| compound | case | functional | remark | reactive adsorption energy relative to the gas-phase molecule (negative = exothermic) [eV] |
|---|---|---|---|---|
| MeSO3H adsorbed on Si(100)-(2×1), with one OH and one H on each dimer, and every OH on the same side of the row | coverage 0.85 per nm², reacted: split into CH4SO2 (unbound) and O (on Si), 1 S-O bond opened | RPBE-D3//r2SCAN+rVV10 | not checked against measurements; other products may be lower | -2.25 |
| Ti(NEtMe)4 adsorbed on α-cristobalite SiO2(101) with 4.9 single silanols per nm² | coverage 0.61 per nm², reacted: TiC12H33N4 (with H from the surface, on O) | rev-vdW-DF2//r2SCAN+rVV10 | the same calculation in r2SCAN+rVV10 missed its lab check; other products may be lower | -1.72 |
| Ta(NMe2)5 adsorbed on amorphous Al2O3 with 7.2 OH per nm² | coverage 0.45 per nm², reacted: TaC10H31N5 (with H from the surface, on O) | RPBE-D3//r2SCAN+rVV10 | not checked against measurements; one small patch, and a learned potential made the glass; the surface is metastable, as it has a lower form; other products may be lower | -1.86 |
| F2(ads) on surface-fluorinated monoclinic-phase HfO2(-111) with 18.3 F per 100 Å² | coverage 0.76 per nm², reacted: split into 2 × F (on Hf), 1 F-F bond opened | ωB97M-V//r2SCAN+rVV10 | not checked against measurements; the surface is metastable, as it has a lower form; other products may be lower | -3.15 |